Calculated properties

When the reaction AlI2* + CuI* → AlI3* + Cu* on Al/Cu-terminated η2-CuAl(001) (axes b < c < a) is calculated with RPBE//rev-vdW-DF2 (remark: a lower path, on which other bonds change too, may exist), the activation energy relative to the separately adsorbed reactants is 0.87 eV. We ran RPBE on diffusion of the pair of substitutional P and a vacancy on Si sites along the Σ5 (310)[001] symmetric tilt grain boundary in fluorite CoSi2 (remark: not checked against measurements) and found that its segregation energy of the defect from the CoSi₂ lattice interior (negative = trapped at the boundary) is -1.60 eV. When an O atom (neighbours In at 2.06 Å (which has 4 O), In at 2.07 Å (4 O), In at 2.17 Å (6 O); 2.48 Å from the defect) at an O vacancy (charge +2; the missing O was bonded to 3 In; nearest metals In at 2.1 Å, In at 2.2 Å, In at 2.4 Å, Ga at 3.2 Å and In at 3.3 Å) in InGaZnO₄ with an amorphous structure (broadened by 1 eV, energy scale aligned to the experimental peak of ZnO) is calculated with r2SCAN with half a core hole (remark: not checked against measurements; a learned potential made the glass), the peak absorption cross section at the oxygen K edge (1st peak out of 3) is 1.06 Mb, the oxygen K-edge photoabsorption cross section at peak 2 of 3 is 0.83 Mb and the oxygen K-edge X-ray absorption cross section at peak 3 of 3 is 0.61 Mb. When the gas-phase dissociative ionization e⁻ + Se(NH2)(NEt2) → Se(NH2) + NEt2⁺ (rearranged) + 2 e⁻ is calculated with PBE0-D3(BJ)//ωB97X-D3(BJ) (remark: not checked against measurements), the 0 K thermochemical limit for the reaction is 7.00 eV. When a surface Hf atom (bonded to 3 O and 4 F, and to C of the adsorbate; 2.2 Å below the adsorbate-free surface's top heavy atom) beside intact adsorbed AlEt3 on HfO₂(1̄11) (monoclinic, fluorinated, F coverage 18.3 nm⁻²) (adsorbate coverage of 0.76 per nm²) is calculated with PBEsol ΔSCF on r2SCAN+rVV10 geometries (remark: its lab check passed, but had no case like this; the surface is metastable, as it has a lower form; partly dissociated, with a bond stretched by over 18%; a bond of the surface opens; less sure, as electrons probably drifted into a level that the hole pulls down; less sure for a transition metal in a compound), the Hf 4f7/2 chemical shift referenced to the substrate's own Hf 4f7/2 line is 0.53 eV. When the gas-phase dissociative ionization e⁻ + SbPhCl2 → SbPhCl + Cl⁺ + 2 e⁻ is calculated with CCSD(T)//ωB97X-D3(BJ) (remark: not checked against measurements), the 0 K thermochemical limit for the reaction is 16.26 eV. We ran CCSD(T)//ωB97X-D3(BJ) on the gas-phase protolysis SiH2IOH + H2O → SiH2(OH)2 + HI and found that its H(products) − H(reactants) at 298 K is -27.3 kJ mol⁻¹. We ran HSE06 ΔSCF on r2SCAN+rVV10 geometries on an I atom (bonded to Ga; accepting an H bond from O; one of 3 alike) of intact adsorbed GaI3 on α-cristobalite SiO₂(101) with 4.9 Q³ silanols/nm² (adsorbate coverage of 0.61 per nm²) (remark: not checked against measurements) and found that its ΔBE(I 3d5/2) vs. I bonded to Ga in GaI₃(g) is -0.91 eV. When an O atom (in C5HF6O2; bonded to C, and to Zn of the surface; one of 2 alike) of reacted hexafluoroacetylacetone (enol) (split into C5HF6O2 (on Zn) and H (on O)) on bare wurtzite ZnO(10-10) (coverage 0.75 per nm²) is calculated with HSE06 ΔSCF on r2SCAN+rVV10 geometries (remark: its lab check passed, but had no case like this; other products may be lower), the BE(O 1s) relative to E_vac of the surface prior to adsorption (single-line experimental calibration) is 537.29 eV and the O 1s chemical shift referenced to the substrate's own O 1s line is 1.92 eV. We ran transition-state theory with Eckart tunneling on ωB97M-V//ωB97X-D3(BJ) on the gas-phase oxygen transfer Rh(acac)(cod) + N2O → RhO(acac)(cod) + N2 (acac: acetylacetonate, cod: 1,5-cyclooctadiene) (remark: this method missed its lab check on rates; needs a change of spin, so may be far slower; a far lower saddle may exist) and found that its base-10 logarithm of the bimolecular rate constant in cm³ molecule⁻¹ s⁻¹ for the triplet path at 100 °C in the high-pressure limit is -36.5, its base-10 logarithm of the bimolecular rate constant in cm³ molecule⁻¹ s⁻¹ for the triplet path at 200 °C in the high-pressure limit is -31.5, its base-10 logarithm of the bimolecular rate constant in cm³ molecule⁻¹ s⁻¹ for the triplet path at 300 °C in the high-pressure limit is -28.2 and its base-10 logarithm of the bimolecular rate constant in cm³ molecule⁻¹ s⁻¹ for the triplet path at 400 °C in the high-pressure limit is -25.9. When an O atom (of a hydroxyl; neighbours In at 2.25 Å (which has 6 O), In at 2.25 Å (6 O), In at 2.63 Å (6 O); H at 0.972 Å; 0.97 Å from the defect) at interstitial H (charge +1; as a hydroxyl; nearest metals Ga at 2.5 Å, In at 2.5 Å, In at 2.6 Å, In at 2.6 Å and In at 3.1 Å) in non-crystalline In-Ga oxide of metal composition In:Ga = 3:1 (broadened by 1 eV, energy scale aligned to the experimental peak of ZnO) is calculated with r2SCAN with half a core hole (remark: not checked against measurements; a learned potential made the glass), the O K-edge peak absorption cross section (single peak) is 1.31 Mb. When indium interstitial in amorphous CaMgSi₂O₆ (charge state +3, EF at midgap, averaged over the lowest-energy site of each cell) is calculated with HSE06 on r2SCAN geometries (remark: not checked against measurements; a learned potential made the glass), the formation energy with μ_In set to the energy of an isolated In atom is -1.37 eV.